DFT results

## intermetallic SmIrAl6 in P4/mmm
PBEsol results
remark: not the ground state
ρ_calc: 5.528 g cm⁻³
avg. NN distance rNN: 2.597 angstrom
unit cell dimension a: 4.219 angstrom
unit cell dimension c: 8.513 angstrom
mean bond length between the Sm site and its 16 nearest neighbours: 3.398 angstrom